transition-state theory on ωB97M-V//r2SCAN+rVV10 predicts that bis(cyclopentadienyl)dihydridomolybdenum adsorbed on amorphous HfO2 with 6.7×10¹⁴ OH/cm² (1.19 nm² supercell, gas pressure 10 Pa) (remark: not checked against measurements; one patch of a glass that a learned potential made) has a log10 θ_mol,eq (fractional, non-reactive) at 250 °C of -0.1.

rev-vdW-DF2//r2SCAN+rVV10 predicts that MoO2Cl2 adsorbed on a full inhibitor layer of acetic acid (bound by AcOH → C2H3O2* + ½ H2; 5.6 per nm²), less one molecule per cell, on bare TiN(100) surface (1.78 nm² of surface per supercell) (remark: not checked against measurements) has an energy of molecular adsorption, with negative values meaning bound of -2.29 eV.

transition-state theory on r2SCAN+rVV10 predicts that the reaction HfCl4 → HfCl3* + Cl* at a full inhibitor layer of aniline (bound by aniline → C6H6N* + ½ H2; 4.0 per nm²) on Ru(0001)-(2×2)-O (0.25 ML, hcp sites) (1.76 nm² supercell, gas pressure 10 Pa) (remark: not checked against measurements; an inhibitor lifts off the surface, over an unknown barrier; from a constrained structure, not a true saddle; includes a rearrangement of the surface; the inhibitors move aside, over an unknown barrier; the top may be a constrained point on the way into the layer; with estimated vibrations) has an Arrhenius activation energy for reaction from the adsorbed state (250 °C) of 0.81 eV, a log10(A / s⁻¹) for the reaction from the adsorbed state at 250 °C of 12.7, a log k (base 10, k in s⁻¹) for the surface reaction from the adsorbed state at 250 °C of 4.9 and a log₁₀ of the forward reaction rate per surface site (s⁻¹) at 250 °C, back reaction ignored of -4.4.

transition-state theory on optB88-vdW//r2SCAN+rVV10 gives the reaction [C4H9S]* + Hf(NMe2)4 → NMe2* + [C4H9S]Hf(NMe2)3 (Hf(NMe2)4 = tetrakis(dimethylamido)hafnium) at a full inhibitor layer of butanethiol (bound by BuSH → C4H9S* + ½ H2; 6.1 per nm²), less one molecule per cell, on bare W(110) (1.48 nm² cell, gas at 10 Pa) (remark: not checked against measurements; from a constrained structure, not a true saddle; the final products' energy is unknown; the reference layer relaxed to a lower form; with estimated vibrations) a log10 of the net rate per site in s⁻¹ at 150 °C, ignoring competing reactions of -65.2, a log10 of the net rate per site in s⁻¹ at 250 °C, ignoring competing reactions of -54.1 and a log10 of the net rate per site in s⁻¹ at 350 °C, ignoring competing reactions of -46.5.

transition-state theory on r2SCAN+rVV10 predicts that the reaction C4H7O2* + H2 → nPrCOOH + H* at a full inhibitor layer of butanoic acid (bound by nPrCOOH + OH* → C4H7O2* + H2O; 4.5 per nm²) on amorphous Al2O3 with 7.2 OH per nm² (1.11 nm² cell, gas at 10 Pa) (remark: this method missed its lab check on layers' densities and losses; one patch of a glass that a learned potential made; the reference surface relaxed to a lower form; the slab has a lower form) has an activation energy from the local Arrhenius slope for gaseous product desorption at 250 °C of 0.71 eV, a log10 of the prefactor of desorption of the gaseous product in s⁻¹ at 250 °C of 17.2 and a log10 k_des (k_des in s⁻¹) for the gaseous product at 250 °C of 10.4.

transition-state theory on rev-vdW-DF2//r2SCAN+rVV10 gives the reaction O-H* + MoCl5 → O-MoCl4* + HCl at a full inhibitor layer of octylphosphonic acid (bound by OctPO3H2 + OH* → PC8H18O3* + H2O; 4.1 per nm²), less one molecule per cell, on amorphous SiO2 with 4.1×10¹⁴ OH/cm² (1.45 nm² supercell, gas pressure 10 Pa) (remark: not checked against measurements; an unconfirmed saddle; one patch of a glass that a learned potential made; the reference layer relaxed to a lower form; the separated products may be too high; the slab has a lower form; with estimated vibrations) a log10 of the net rate per site in s⁻¹ at 250 °C, ignoring competing reactions of -6.9, a log10 of the net rate per site in s⁻¹ at 400 °C, ignoring competing reactions of -5.6 and a log10 of the net rate per site in s⁻¹ at 550 °C, ignoring competing reactions of -4.7.

rev-vdW-DF2//r2SCAN+rVV10 predicts that bis(diethylamino)silane adsorbed on a full inhibitor layer of aniline (bound by aniline → C6H6N* + ½ H2; 5.4 per nm²), less one molecule per cell, on bare Cu(111) (1.48 nm² cell) (remark: not checked against measurements) has an energy of molecular adsorption, with negative values meaning bound of -0.54 eV.